Task: estimate the TASK result for oxygen-vacancy–hydrogen complex near the interface of an amorphous Al2O3 film on amorphous SiO2 (depth in a-Al2O3 = 5.2 Å, relative to interface 1) (remark: one site in one model; shallow levels aren't counted; the passivant doesn't stay bonded at the defect; includes a wider rearrangement of the stack; its depth differs with its charge).
Answer: equilibrium charge state for EF = E_VBM of a-Al2O3 3 e and stable charge state with the Fermi level at the conduction band minimum of a-Al2O3 -1 e